Relaxed structures from a DFT study of these cases:
- an O vacancy with 2 N in place of 2 O beside it near the interface of amorphous HfO2 on amorphous Al2O3
- an O vacancy near the interface of amorphous HfO2 on amorphous Al2O3

They can include metastable forms and reference structures, such as a clean host or a free molecule. Learned potentials proposed many of the starting structures, and made any amorphous part.

A periodic cell (Al52Hf40N2O155, charge +6), relaxed in r2SCAN:
249
Lattice="11 0 0 0 11 0 0 0 23.3476" pbc="T T T"
Al 3.33 7.167 0.017
O 0.769 4.502 0.134
Hf 0.09 6.541 0.23
Hf 1.23 9.47 0.312
Hf 4.697 2.265 0.442
O 9.686 3.107 0.514
O 3.783 5.46 0.54
O 2.467 0.139 0.59
O 7.138 7.252 0.65
Hf 8.189 1.868 0.815
Hf 4.536 10.003 1.019
O 10.117 8.243 1.142
Hf 8.111 8.931 1.064
O 1.818 7.603 1.175
O 4.43 7.838 1.347
O 8.605 0 1.48
O 7.528 4.968 1.556
O 0.961 1.888 1.665
Hf 5.442 5.802 1.748
O 6.351 9.802 1.785
O 5.098 3.751 1.937
O 4.464 1.119 2.037
O 10.238 5.656 2.021
Hf 0.065 3.72 2.087
O 0.984 9.811 2.368
Hf 2.321 0.662 2.735
O 7.137 1.818 2.704
O 1.755 4.363 2.802
O 3.548 9.915 2.838
Hf 2.973 7.982 3.035
Hf 10.758 8.264 3.112
O 8.486 9.046 3.146
Hf 8.49 5.295 3.271
Hf 7.419 10.896 3.279
O 4.048 6.326 3.406
O 6.656 6.501 3.441
O 9.56 3.502 3.527
Hf 5.241 2.606 3.628
O 1.3 7.084 3.597
O 3.406 1.822 4.085
O 9.455 6.985 4.165
O 7.093 4.068 4.339
O 1.178 0.843 4.401
Hf 2.533 5.13 4.361
O 8.9 0.563 4.526
O 4.449 4.204 4.524
Hf 7.457 8.012 4.675
O 6.345 9.836 4.703
O 10.823 9.123 4.94
Hf 8.357 2.546 4.99
O 6.38 1.699 5.241
O 3.113 8.304 5.246
Hf 5.719 5.624 5.319
Hf 10.698 0.083 5.426
O 1.766 3.557 5.428
O 7.758 6.183 5.725
O 5.696 7.64 5.747
O 1.237 6.104 5.841
Hf 2.517 1.669 5.974
Hf 4.685 9.403 5.974
O 4.087 0.317 6.109
O 10.25 2.074 6.147
Hf 10.32 7.251 6.093
O 10.002 5.17 6.22
O 8.573 8.718 6.18
O 3.837 5.712 6.484
O 1.353 0.078 6.831
O 4.151 2.824 6.765
O 8.15 3.223 6.903
Hf 0.691 4.283 6.928
Hf 2.565 7.263 6.966
Hf 5.581 1.398 7.151
O 6.207 5.053 7.262
O 0.762 8.23 7.317
Hf 8.27 5.172 7.423
O 9.843 10.703 7.428
O 7.635 0.902 7.641
Hf 7.87 9.914 7.578
O 5.817 10.175 7.637
O 1.635 2.576 7.81
O 9.379 7.009 7.896
O 3.622 8.802 7.853
Hf 9.397 1.835 7.996
Hf 4.517 4.353 8.025
O 1.761 5.516 8.252
Hf 0.598 9.99 8.314
O 10.212 3.826 8.385
O 5.843 2.852 8.725
O 3.936 1.018 8.759
O 10.983 0.908 9.395
O 8.356 9.359 9.397
Hf 4.245 10.104 9.39
O 4.231 5.949 9.495
Hf 2.053 1.752 9.596
O 8.335 5.416 9.561
O 3.437 3.515 9.71
O 2.064 10.463 9.683
Hf 9.416 7.446 9.842
O 8.902 2.282 10.006
O 5.712 8.588 10.016
O 0.009 8.725 9.955
Hf 2.315 5.317 10.121
Hf 9.687 4.144 10.226
O 5.819 0.203 10.446
Hf 5.09 2.187 10.463
O 0.982 3.765 10.52
O 2.28 7.304 10.55
O 10.512 6.032 10.934
Hf 4.429 7.363 10.928
Hf 7.126 9.71 11.02
O 3.395 1.391 11.198
O 3.622 9.256 11.224
Hf 10.122 0.969 11.263
O 8.259 7.829 11.412
Hf 1.521 9.077 11.363
O 8.193 0.333 11.844
O 1.052 1.56 11.812
O 5.362 3.474 11.946
O 5.913 6.439 12.123
N 10.138 3.015 12.21
O 3.352 5.695 12.179
O 10.856 10.243 12.168
Al 0.989 3.367 12.258
Al 4.96 5.003 12.627
O 9.015 3.477 12.743
Al 10.695 6.347 12.658
Al 2.679 1.219 12.78
Al 7.381 7.235 12.84
O 0.941 7.601 12.889
O 6.764 9.03 12.904
O 0.837 5.011 13.137
O 2.116 10.38 13.221
Al 8.049 1.006 13.433
O 2.309 2.989 13.41
O 9.033 6.17 13.382
Al 2.365 6.629 13.45
O 4.25 0.646 13.598
O 9.748 1.1 13.785
O 6.934 2.457 13.846
O 3.568 7.947 13.8
Al 0.364 10.627 13.871
Al 8.834 4.582 14.234
Al 3.629 9.91 14.2
N 7.137 3.701 14.344
O 4.894 5.392 14.381
O 6.895 0.214 14.508
Al 5.521 1.361 14.516
Al 6.773 9.408 14.639
Al 1.694 4.16 14.675
O 6.795 7.295 14.677
O 0.984 1.101 14.885
Al 4.888 7.296 14.901
Al 10.503 2.037 15.111
O 10.45 3.867 15.106
O 2.256 5.812 15.057
O 5.094 9.284 15.183
O 10.759 9.673 15.207
Al 5.634 4.241 15.443
O 5.056 2.559 15.732
O 8.196 9.129 15.659
O 3.2 10.787 15.744
O 8.412 5.292 15.871
Al 8.209 7.3 15.947
O 2.14 3.144 16.048
Al 2.291 1.282 16.083
O 10.02 7.095 16.148
O 9.649 1.237 16.37
Al 9.267 10.373 16.43
Al 10.247 5.292 16.532
Al 0.096 8.475 16.503
O 4.298 7.083 16.557
Al 2.439 6.255 16.829
O 5.915 4.849 17.052
O 1.664 7.895 17.133
Al 4.298 10.202 17.082
O 0.811 5.444 17.27
O 7.263 2.813 17.417
Al 5.538 2.21 17.481
Al 7.691 4.699 17.479
O 7.364 7.071 17.502
O 5.417 0.509 17.567
O 10.364 9.674 17.638
O 8.022 10.977 17.63
Al 8.55 1.646 17.672
O 2.668 1.521 17.752
Al 2.538 3.352 17.833
Al 5.588 7.451 17.763
O 9.595 4.409 17.945
O 3.244 5.068 17.915
O 5.493 9.16 17.918
O 2.903 10.044 18.197
O 4.452 3.088 18.575
Al 4.927 4.892 18.599
Al 6.739 10.275 18.632
Al 2.097 8.617 18.72
O 1.148 3.482 18.932
Al 0.223 5.019 19.04
O 9.18 2.086 19.209
O 7.661 5.13 19.197
O 5.307 6.534 19.2
Al 2.701 0.479 19.297
Al 8.012 7.015 19.324
Al 10.699 10.358 19.257
O 0.864 0.632 19.479
O 9.74 6.924 19.477
O 7.585 8.885 19.465
Al 8.851 3.86 19.7
O 0.686 8.983 19.698
O 1.159 6.274 19.908
O 3.098 7.909 19.94
O 6.712 0.45 20.09
Al 0.975 2.268 20.215
O 2.725 1.964 20.336
O 5.37 4.427 20.368
O 9.464 10.784 20.406
Al 3.96 3.173 20.49
Al 0.014 7.546 20.466
O 3.823 10.634 20.513
Al 8.275 1.272 20.581
O 10.333 4.271 20.554
Al 2.713 6.311 20.79
O 7.874 3.051 20.948
Al 5.749 6.108 21.037
O 7.285 7.019 21.043
O 2.973 4.529 21.13
Al 4.012 8.884 21.149
Al 7.269 8.774 21.197
Al 5.312 0.298 21.281
O 5.085 2.228 21.477
O 5.684 9.395 21.557
Al 6.398 3.502 21.701
O 4.342 6.979 21.738
O 0.459 2.392 21.914
O 0.114 8.088 22.171
Al 9.587 10.636 22.153
O 8.507 1.006 22.347
Al 10.41 3.874 22.348
O 1.956 6.348 22.429
O 8.432 9.31 22.432
O 6.398 5.124 22.478
O 9.487 5.561 22.707
O 3.138 8.98 22.778
Al 2.524 4.559 22.919
O 0.141 10.958 22.883
O 5.185 0.375 23.062
O 2.829 2.785 23.235
Al 1.356 1.524 23.275
O 6.628 2.725 23.342
Al 7.829 5.761 23.304

A periodic cell (Al52Hf40N2O155, charge +6), relaxed in r2SCAN:
249
Lattice="11 0 0 0 11 0 0 0 23.3476" pbc="T T T"
Al 3.369 7.157 0.001
O 0.798 4.496 0.124
Hf 0.127 6.534 0.215
Hf 1.259 9.455 0.293
Hf 4.731 2.263 0.415
O 9.714 3.113 0.504
O 3.821 5.452 0.535
O 2.496 0.126 0.585
O 7.157 7.251 0.639
Hf 8.221 1.869 0.793
Hf 8.138 8.928 1.048
Hf 4.562 9.998 0.995
O 10.14 8.231 1.142
O 1.856 7.598 1.166
O 4.467 7.824 1.34
O 8.625 0 1.471
O 7.564 4.974 1.519
O 0.981 1.869 1.659
Hf 5.486 5.807 1.719
O 6.375 9.797 1.772
O 5.136 3.75 1.927
O 4.486 1.125 2.022
O 10.284 5.66 2.02
Hf 0.103 3.712 2.063
O 1.013 9.79 2.365
Hf 2.326 0.632 2.722
O 7.168 1.825 2.714
O 1.801 4.347 2.772
O 3.582 9.906 2.821
Hf 3.01 7.971 3.009
Hf 10.79 8.235 3.106
O 8.5 9.045 3.139
Hf 8.525 5.297 3.225
Hf 7.443 10.891 3.259
O 4.092 6.316 3.413
O 6.698 6.499 3.43
O 9.594 3.501 3.505
Hf 5.242 2.591 3.591
O 1.343 7.056 3.57
O 3.414 1.785 4.08
O 9.451 6.984 4.162
O 7.145 4.103 4.343
Hf 2.544 5.134 4.336
O 1.179 0.799 4.409
O 8.905 0.56 4.538
O 4.465 4.172 4.529
Hf 7.456 8.028 4.67
O 6.346 9.859 4.697
O 10.835 9.108 4.935
Hf 8.393 2.561 4.968
O 6.38 1.729 5.241
O 3.097 8.32 5.222
Hf 5.731 5.623 5.28
O 1.766 3.564 5.396
Hf 10.69 0.061 5.451
O 5.667 7.646 5.691
O 1.198 6.11 5.807
O 7.735 6.263 5.8
Hf 2.488 1.662 5.939
Hf 4.678 9.395 5.962
O 10.247 2.091 6.128
Hf 10.266 7.268 6.101
O 4.072 0.319 6.159
O 9.949 5.184 6.196
O 8.574 8.768 6.172
O 3.823 5.715 6.445
O 4.101 2.78 6.812
O 1.342 0.088 6.891
O 8.145 3.217 6.895
Hf 0.641 4.298 6.868
Hf 2.531 7.264 6.923
Hf 5.606 1.403 7.083
O 6.182 4.997 7.223
O 0.741 8.227 7.323
Hf 8.251 5.175 7.44
O 9.838 10.734 7.454
Hf 7.867 9.934 7.605
O 5.811 10.198 7.641
O 7.63 0.918 7.67
O 1.507 2.584 7.728
O 3.65 8.754 7.809
O 9.343 7.034 7.913
Hf 9.396 1.871 7.996
Hf 4.472 4.381 7.985
O 1.767 5.488 8.194
O 10.173 3.88 8.375
Hf 0.559 9.956 8.368
O 5.841 2.834 8.732
O 3.83 0.995 8.951
Hf 1.957 1.726 9.441
O 8.336 9.423 9.438
Hf 4.225 10.006 9.39
O 10.977 0.882 9.505
O 4.213 5.889 9.468
O 3.338 3.434 9.628
O 8.32 5.421 9.581
O 2.072 10.368 9.674
Hf 9.389 7.459 9.867
O 8.953 2.307 10.007
O 5.706 8.552 10.017
O 10.985 8.706 9.979
Hf 2.269 5.325 10.076
Hf 4.99 2.181 10.345
Hf 9.695 4.186 10.254
O 5.67 0.178 10.517
O 0.921 3.761 10.497
O 2.279 7.287 10.475
O 10.534 6.05 10.884
Hf 4.43 7.27 10.945
Hf 7.062 9.726 11.056
O 3.634 9.188 11.238
Hf 9.953 0.93 11.354
O 8.248 7.883 11.43
Hf 1.549 9.03 11.391
O 2.202 1.695 11.52
O 5.037 3.497 11.725
O 8.087 0.372 11.872
O 5.934 6.416 12.117
O 10.995 10.342 12.072
Al 1.442 3.366 12.168
O 3.4 5.696 12.155
N 9.59 2.941 12.377
O 10.924 2.427 12.517
Al 10.728 6.217 12.637
Al 5.098 4.918 12.728
Al 7.369 7.244 12.835
O 0.937 7.533 12.86
O 6.747 9.034 12.93
O 0.928 4.937 13.008
Al 2.595 1.185 13.181
O 8.985 6.014 13.213
O 2.106 10.304 13.282
O 4.251 0.614 13.52
Al 8.067 1.263 13.465
O 6.676 2.517 13.491
Al 2.388 6.553 13.47
O 2.466 3.011 13.569
O 9.743 0.7 13.824
O 9.099 3.05 13.754
N 6.574 3.976 13.825
O 3.528 7.949 13.839
Al 0.296 10.572 13.87
Al 8.289 4.658 14.122
Al 3.638 9.833 14.223
Al 5.522 1.45 14.375
O 4.717 5.527 14.435
O 6.921 0.354 14.51
O 6.891 7.136 14.645
Al 6.811 9.582 14.611
O 1.112 1.131 14.728
Al 1.685 4.096 14.821
Al 10.499 2.084 14.88
Al 4.894 7.317 14.911
O 2.169 5.803 15.091
O 5.162 9.25 15.122
O 10.817 9.608 15.229
O 10.963 3.795 15.305
Al 5.485 4.275 15.384
O 8.212 9.164 15.605
O 5.123 2.538 15.709
O 3.28 10.817 15.748
O 8.488 5.058 15.812
Al 8.23 7.356 15.917
Al 2.325 1.291 16.129
O 2.428 3.121 16.108
O 10.003 7.023 16.093
O 9.76 1.283 16.278
Al 10.331 5.147 16.447
Al 9.348 10.405 16.355
Al 0.087 8.396 16.521
O 4.312 7.117 16.582
Al 2.442 6.249 16.849
O 5.927 4.806 17.005
O 1.678 7.894 17.14
Al 4.326 10.262 17.143
O 0.821 5.487 17.322
Al 5.613 2.228 17.443
O 7.335 2.8 17.412
Al 7.72 4.658 17.426
O 7.393 7.046 17.446
O 8.101 0.011 17.576
O 5.464 0.536 17.644
Al 8.673 1.674 17.61
O 10.37 9.651 17.621
Al 5.622 7.477 17.745
O 2.655 1.469 17.811
Al 2.63 3.326 17.883
O 9.639 4.382 17.937
O 5.554 9.188 17.87
O 3.272 5.096 17.967
O 2.936 10.028 18.225
O 4.482 3.082 18.553
Al 4.972 4.904 18.574
Al 6.804 10.309 18.585
Al 2.119 8.6 18.717
O 1.2 3.482 18.938
Al 0.251 5.015 19.018
O 7.684 5.118 19.149
O 9.25 2.063 19.191
O 5.381 6.548 19.184
Al 10.713 10.338 19.237
Al 2.71 0.455 19.34
Al 8.03 6.993 19.289
O 7.602 8.872 19.422
O 0.878 0.606 19.525
O 9.752 6.933 19.479
Al 8.889 3.846 19.65
O 0.709 8.971 19.692
O 1.166 6.259 19.939
O 3.126 7.89 19.937
O 6.765 0.425 20.095
Al 0.995 2.265 20.207
O 5.398 4.428 20.345
O 2.751 1.957 20.357
O 9.48 10.754 20.393
Al 8.32 1.265 20.55
Al 3.994 3.167 20.476
O 10.353 4.259 20.543
Al 0.031 7.54 20.462
O 3.851 10.619 20.533
Al 2.734 6.292 20.776
O 7.898 3.039 20.9
Al 5.785 6.11 21.012
O 7.329 7.015 21.037
O 3.012 4.518 21.136
Al 4.051 8.865 21.141
Al 7.309 8.778 21.159
Al 5.357 0.281 21.267
O 5.12 2.223 21.465
O 5.722 9.38 21.557
Al 6.434 3.498 21.668
O 4.379 6.972 21.73
O 0.486 2.388 21.913
Al 9.621 10.633 22.136
O 0.154 8.092 22.173
O 8.559 1.018 22.33
Al 10.439 3.87 22.325
O 1.993 6.339 22.429
O 8.46 9.309 22.421
O 6.426 5.117 22.455
O 9.524 5.568 22.696
O 3.175 8.971 22.775
Al 2.558 4.55 22.913
O 0.171 10.95 22.88
O 5.224 0.374 23.052
O 2.856 2.776 23.24
Al 1.384 1.514 23.261
O 6.665 2.728 23.322
Al 7.856 5.778 23.256

A periodic cell (Al52Hf40N2O155, charge +6), relaxed in r2SCAN:
249
Lattice="11 0 0 0 11 0 0 0 23.3476" pbc="T T T"
Al 3.31 7.108 0.001
O 0.759 4.461 0.111
Hf 0.091 6.507 0.156
Hf 1.185 9.404 0.343
Hf 4.675 2.231 0.424
O 9.681 3.095 0.492
O 3.766 5.392 0.521
O 2.429 0.075 0.6
O 7.135 7.248 0.607
Hf 8.189 1.858 0.8
Hf 8.134 8.903 1.043
Hf 4.508 9.94 0.962
O 10.15 8.211 1.125
O 1.806 7.522 1.177
O 4.433 7.749 1.332
O 7.545 4.961 1.438
O 8.571 10.982 1.45
O 0.918 1.821 1.644
Hf 5.456 5.737 1.658
O 6.34 9.772 1.677
O 5.109 3.704 1.946
O 4.465 1.082 2.031
Hf 0.109 3.672 2.037
O 10.327 5.737 2.046
O 0.972 9.662 2.411
Hf 2.258 0.553 2.722
O 7.153 1.835 2.755
O 1.782 4.235 2.805
O 3.543 9.848 2.777
Hf 3.03 7.9 3.025
Hf 8.495 5.282 3.133
Hf 10.815 7.941 3.087
O 8.415 8.976 3.103
Hf 7.361 10.843 3.207
O 9.56 3.499 3.445
O 4.12 6.246 3.437
O 6.699 6.457 3.414
Hf 5.14 2.493 3.602
O 1.426 6.879 3.583
O 3.305 1.752 4.057
O 9.399 6.884 4.222
O 8.876 0.498 4.395
O 1.101 0.732 4.363
O 7.199 4.194 4.393
Hf 2.483 5.065 4.389
O 4.42 4.096 4.524
O 6.178 9.802 4.538
Hf 7.353 8.04 4.64
Hf 8.324 2.498 4.841
O 10.84 8.915 4.896
O 6.343 1.736 5.235
Hf 5.643 5.584 5.158
O 3.053 8.302 5.21
Hf 10.614 10.881 5.302
O 1.662 3.523 5.482
O 5.613 7.592 5.645
O 1.198 6.005 5.839
Hf 2.424 1.607 5.962
O 10.194 1.935 5.967
O 8.451 9.059 5.963
Hf 4.644 9.379 5.958
O 4.052 0.284 6.084
O 7.87 6.489 6.058
Hf 9.952 7.447 6.23
O 3.761 5.702 6.372
O 4.052 2.75 6.74
O 8.261 3.244 6.765
O 1.321 10.984 6.762
Hf 2.45 7.241 6.892
O 10.044 5.542 6.967
Hf 5.561 1.367 7.137
Hf 0.708 4.321 7.061
O 6.104 4.967 7.064
O 9.873 10.628 7.33
O 0.639 8.144 7.383
Hf 8.093 5.101 7.465
O 5.858 10.156 7.58
O 7.681 0.901 7.731
Hf 9.508 1.747 7.769
O 1.499 2.485 7.801
O 3.578 8.774 7.819
Hf 7.939 9.844 7.757
Hf 4.399 4.341 7.903
O 8.96 7.962 8.074
O 1.884 5.436 8.298
Hf 0.607 9.959 8.296
O 10.168 3.549 8.518
O 5.828 2.88 8.621
O 3.919 0.992 8.719
O 10.813 0.853 9.344
Hf 4.247 10.1 9.337
O 8.51 5.62 9.445
O 4.341 5.867 9.47
Hf 1.952 1.714 9.632
O 3.359 3.449 9.563
O 2.059 10.501 9.671
O 8.596 9.967 9.766
O 5.831 8.651 9.943
Hf 9.429 7.655 9.957
O 0.085 8.826 10.038
Hf 2.468 5.26 10.243
Hf 9.882 4.404 10.255
O 5.749 0.265 10.433
Hf 4.998 2.247 10.364
O 2.374 7.288 10.448
O 0.988 3.807 10.581
Hf 4.566 7.342 10.824
O 10.596 6.206 10.94
O 9.393 2.577 11.125
Hf 7.071 9.902 11.122
Hf 10.088 0.448 11.229
O 3.311 1.463 11.185
O 3.699 9.227 11.179
O 8.216 8.008 11.415
Hf 1.632 8.967 11.418
O 5.221 3.692 11.601
O 0.882 1.463 11.7
O 8.14 0.479 11.939
O 5.987 6.541 12.112
N 9.902 3.393 12.211
O 3.463 5.768 12.169
Al 0.835 3.228 12.283
O 10.891 10.004 12.307
Al 5.178 5.026 12.714
Al 10.779 6.284 12.721
Al 2.682 1.183 12.778
Al 7.402 7.377 12.87
O 1.096 7.5 12.898
O 6.787 9.138 13.004
O 0.787 4.883 13.126
O 8.959 3.328 13.248
O 8.992 6.203 13.245
O 2.147 10.417 13.232
Al 8.168 1.49 13.402
O 2.166 2.842 13.414
O 6.676 2.637 13.547
Al 2.579 6.637 13.546
O 4.304 0.66 13.562
O 9.918 1.043 13.713
N 6.529 4.085 13.869
O 3.613 8.083 13.89
Al 0.374 10.631 13.954
Al 8.25 4.793 14.058
Al 3.698 9.965 14.226
Al 5.573 1.512 14.399
O 4.687 5.636 14.42
O 7.051 0.502 14.519
Al 6.854 9.75 14.65
Al 1.615 4.095 14.72
O 6.889 7.14 14.663
Al 4.97 7.421 14.949
O 1.026 1.016 15.044
Al 10.575 2.001 15.12
O 2.17 5.796 15.072
O 5.233 9.368 15.215
O 10.75 9.623 15.236
O 10.886 3.734 15.307
Al 5.419 4.353 15.392
O 8.185 9.185 15.645
O 5.09 2.594 15.714
O 8.481 5.035 15.787
O 3.308 10.822 15.76
Al 8.209 7.385 15.934
O 2.433 3.163 16.02
Al 2.402 1.311 16.098
O 9.977 7.025 16.094
O 9.589 1.226 16.309
Al 10.284 5.138 16.435
Al 9.303 10.377 16.428
Al 0.063 8.402 16.508
O 4.328 7.176 16.589
Al 2.402 6.244 16.828
O 5.908 4.859 17.006
O 1.651 7.886 17.127
Al 4.358 10.227 17.109
O 0.793 5.46 17.287
Al 5.55 2.226 17.436
O 7.266 2.804 17.427
Al 7.697 4.65 17.409
O 7.388 7.059 17.466
O 5.451 0.534 17.637
O 10.345 9.616 17.648
Al 8.541 1.628 17.652
O 8.059 10.946 17.67
O 2.683 1.518 17.783
Al 2.601 3.36 17.823
Al 5.618 7.479 17.778
O 9.609 4.382 17.935
O 3.261 5.119 17.941
O 5.527 9.18 17.962
O 2.933 10.034 18.189
O 4.457 3.108 18.547
Al 4.961 4.909 18.576
Al 2.117 8.61 18.694
Al 6.773 10.264 18.67
O 1.188 3.478 18.911
Al 0.218 4.997 18.998
O 7.654 5.106 19.144
O 9.172 2.064 19.195
O 5.379 6.543 19.214
Al 10.705 10.336 19.242
Al 2.704 0.46 19.29
Al 8.001 6.963 19.318
O 0.864 0.615 19.464
O 9.721 6.917 19.491
O 7.554 8.81 19.502
Al 8.852 3.839 19.654
O 0.711 8.972 19.689
O 1.138 6.244 19.907
O 3.102 7.871 19.918
O 6.732 0.405 20.138
Al 0.986 2.258 20.184
O 2.732 1.934 20.346
O 5.38 4.412 20.347
Al 3.97 3.15 20.448
Al 0.018 7.537 20.434
O 9.469 10.764 20.389
O 10.336 4.232 20.525
O 3.817 10.592 20.518
Al 8.288 1.262 20.574
Al 2.699 6.272 20.755
O 7.885 3.055 20.947
Al 5.724 6.079 21.032
O 2.979 4.494 21.111
O 7.313 6.934 21.127
Al 3.995 8.846 21.145
Al 7.255 8.714 21.229
Al 5.301 0.267 21.272
O 5.085 2.208 21.455
O 5.668 9.343 21.599
Al 6.388 3.471 21.687
O 4.322 6.943 21.731
O 0.45 2.351 21.89
O 0.122 8.067 22.148
Al 9.59 10.615 22.128
O 8.533 1.001 22.34
Al 10.394 3.827 22.307
O 1.949 6.299 22.405
O 8.451 9.282 22.411
O 6.309 5.085 22.505
O 9.485 5.531 22.675
O 3.114 8.923 22.786
Al 2.513 4.502 22.884
O 0.132 10.913 22.887
O 5.119 0.358 23.04
Al 7.798 5.809 23.15
Al 1.33 1.458 23.247
O 2.802 2.731 23.229
O 6.614 2.678 23.33
